Simulation summary

We ran r2SCAN, with a whole hole on F3 H4 Mg1 N1 (#115) and found that its full-core-hole (FCH) N 1s photoabsorption cross section at the lowest-energy peak is 7.084 Mb, its position of the first N K-edge XANES peak (full core hole) is 406.1 eV, its first inflection point of the N K-edge with a full core hole is 405.6 eV and its energy of the strongest N K-edge peak (full core hole) is 406.1 eV.